Within DFT (r2SCAN), NiAgSn8 (C222) is found to have a Debye characteristic temperature from elastic data of 202.6 K.

Within DFT (PBEsol), Ca2GeAl (Cmcm, No. 63) is found to have a Debye characteristic temperature from elastic data of 361.9 K.